Crystal; Case; Method; Remark; Result
hydrogen-passivated Si(100)-2×1 surface with one hydrogen atom on each dimer atom; "etch step (*Si)SiH3 → *SiH + SiH2(g) (SiH2 leaving; once the site has reacted with 2 H2), 1.18 nm² cell"; r2SCAN+rVV10; its k-points omit Γ, so the gap may be too wide; "slab HOMO energy vs. vacuum before the reaction step -5.30 eV; lowest unoccupied level of the slab relative to the vacuum level before reaction -3.49 eV"
non-crystalline SiO₂ with 4.1 surface OH groups per square nanometer; full inhibitor layer of HCOOH (bound by HCOOH + OH* → CHO2* + H2O), 1.45 nm² cell, 4.1 molecules per nm²; r2SCAN+rVV10; "one patch of a glass that a learned potential made; the full layer is unfavourable at 200 °C and 100 Pa; the slab has a lower form"; "vacuum-aligned highest occupied level of the slab -7.72 eV; slab CBM vs. vacuum -2.36 eV"